First-principles data

Compound	Symmetry	System	Functional	Result
Hf1 P2 Sr1	R3m, no. 160	-	PET-MAD-S 1.6 (machine-learned potential)	GH 50.36 GPa; modulus of elasticity (Hill average) 124.8 GPa; second-order elastic constant C11 141.2 GPa; second-order elastic constant C12 44.32 GPa; second-order elastic constant C13 44.18 GPa; second-order elastic constant C33 173.3 GPa
MgLa2Al7	P-4m2	Si substituting for Al (site 2 of 5), 1 in 28	PET-OMAD-S (machine-learned potential)	substitution energy 0.1 eV